Calculated properties

B2 Hf1 Ta1 (Amm2) by r2SCAN -> bulk modulus B 245 GPa
Cr2Si2O7 (C2/m) by r2SCAN+U+rVV10 -> bulk modulus B 197 GPa
Bi2 Sr1 (P21/m) by r2SCAN+rVV10 -> bulk modulus B 33 GPa
N2 Pb3 Sr7 (Pmna) by r2SCAN -> bulk modulus B 39 GPa